First-principles data

OH-terminated amorphous SiO₂ (4.1 OH nm⁻²), (1-ethyl-1,4-cyclohexadiene)(ethylbenzene)ruthenium adsorbed on a full inhibitor layer of (dimethylamino)trimethylsilane (bound by SiMe3(NMe2) + H* → SiC3H9* + C2H7N; 2.8 per nm²), in-plane cell area 1.45 nm² by transition-state theory on r²SCAN+rVV10 (remark: not checked against measurements; crowded by its periodic images; one patch of a glass that a learned potential made; the slab has a lower form; with estimated vibrations) → lg(k_des/s⁻¹), molecular desorption, T = 150 °C 12.9
bare TiN(100), tricarbonyl(2,3-dimethylbutadiene)ruthenium adsorbed on a full inhibitor layer of ethanol (bound by EtOH → C2H5O* + ½ H2; 6.7 per nm²), 1.78 nm² cell by transition-state theory on optB88-vdW//r²SCAN+rVV10 (remark: not checked against measurements; with estimated vibrations) → lg(k_des/s⁻¹), molecular desorption, T = 150 °C 12.8
clean Cu(111), (cyclopentadienyl)tris(dimethylamido)hafnium adsorbed on a full inhibitor layer of 1-hexyne (bound by BuCCH → C6H9* + ½ H2; 6.1 per nm²), less one molecule per cell,, in-plane cell area 1.48 nm² by transition-state theory on r²SCAN+rVV10 (remark: not checked against measurements; with estimated vibrations) → lg(k_des/s⁻¹), molecular desorption, T = 150 °C 12.6
clean Ru(0001), tricarbonyl(1,3-cyclohexadiene)ruthenium adsorbed on a full inhibitor layer of butylphosphonic acid (bound by BuPO3H2 → PC4H10O3* + ½ H2; 5.7 per nm²), less one molecule per cell,, in-plane cell area 1.57 nm² by transition-state theory on optB88-vdW//r²SCAN+rVV10 (remark: not checked against measurements; the reference layer relaxed to a lower form; with estimated vibrations) → lg(k_des/s⁻¹), molecular desorption, T = 150 °C 11.1, lg(k_des/s⁻¹), molecular desorption, T = 250 °C 12.4
β-Si3N4(0001) with 6.0 OH and 6.0 NH per nm², tetrakis(tert-butoxo)hafnium adsorbed, 1.50 nm² cell by transition-state theory on rev-vdW-DF2//r²SCAN+rVV10 (remark: not checked against measurements; the slab has a lower form) → lg(k_des/s⁻¹), molecular desorption, T = 150 °C 12.4
bare W(110), dichlorobis(cyclopentadienyl)hafnium adsorbed on a full inhibitor layer of (dimethylamino)trimethylsilane (bound by SiMe3(NMe2) → SiC5H14N* + ½ H2; 2.0 per nm²), 1.48 nm² cell by transition-state theory on r²SCAN+rVV10 (remark: not checked against measurements; with estimated vibrations) → lg(k_des/s⁻¹), molecular desorption, T = 150 °C 12.3
OH-terminated amorphous Al₂O₃ (7.2 OH nm⁻²), bis(tert-butylimido)bis(dimethylamido)molybdenum adsorbed on a full inhibitor layer of acetylacetone (enol) (bound by Hacac + OH* → C5H7O2* + H2O; 3.6 per nm²), in-plane cell area 1.11 nm² by transition-state theory on HSE06-D3(BJ)//r²SCAN+rVV10 (remark: not checked against measurements; crowded by its periodic images; one patch of a glass that a learned potential made; the slab has a lower form; with estimated vibrations) → lg(k_des/s⁻¹), molecular desorption, T = 150 °C 11.0, lg(k_des/s⁻¹), molecular desorption, T = 250 °C 12.7